formula, space group, system, functional, remark, mean bond-length relaxation (d_relaxed − d_ideal)/d_ideal from the ideal cut [%], maximum transverse internuclear separation d_max in the wire [Å]
Ni-Al compound Ni2Al3, #164, "freestanding 0.74-nm-diameter nanowire oriented along the [10-10] direction, 22 atoms per repeat, as Al14Ni8", r²SCAN, partly reconstructed from the ideal cut; a lower structure may have been missed, 7.3, 6.2
IrSi, Pnma, "free-standing 0.81 nm diameter [100] nanowire, 20 atoms per repeat, as Ir10Si10", r²SCAN, partly reconstructed from the ideal cut, 0.0, 7.0